With HSE, we obtain for the Zr_Al-F_O associate in alpha-alumina (charge -1, spin 1/2, about C1 symmetry, nucleus: O with 4 Al at 1.86 to 1.99 Å, 3.27 Å from the atom with the most spin) a net p spin on the atom (in its PAW sphere) of 0.009 electrons.